Computed values

## Ag₂GeSe₂S [Cmc2₁, No. 36]
r2SCAN+rVV10 and r2SCAN results
largest longitudinal component of the piezoelectric stress tensor in any direction: 0.24 C m⁻²
largest longitudinal piezoelectric charge coefficient: 5.9 pC/N
largest shear component of the piezoelectric strain tensor: 14.2 pC/N
abs(dh): 3.1 pC/N
effective g33 along the optimum direction: 54.6 mV m/N
square of the maximum thickness-mode electromechanical coupling factor: 0.8 %

## disilicon dinitride oxide (Si₂ON₂) [Cmc2₁, No. 36]
r2SCAN results
largest longitudinal component of the piezoelectric stress tensor in any direction: 0.33 C m⁻²
largest longitudinal piezoelectric charge coefficient: 1.1 pC/N
largest shear component of the piezoelectric strain tensor: 2.6 pC/N
abs(dh): 0.1 pC/N
effective g33 along the optimum direction: 22.9 mV m/N
square of the maximum thickness-mode electromechanical coupling factor: 0.6 %